DFT results

| Compound | Case | Functional | Remark | Zn 2p3/2 core-level shift with respect to the substrate line [eV] |
|---|---|---|---|---|
| non-crystalline InGaZnO<sub>4</sub> carrying 6.9 OH per nm² of surface | surface Zn atom (bonded to 4 O; 2.5 Å below the adsorbate-free surface's top heavy atom) beside the adsorbed product of the step O-H* + AlMe3 → O-AlMe2* + CH4, coverage 0.86 per nm² | HSE06 ΔSCF on r2SCAN+rVV10 geometries | its lab check passed, but had no case like this; one small patch, and a learned potential made the glass; the surface is metastable, as it has a lower form; the product may have lower forms | 0.17 |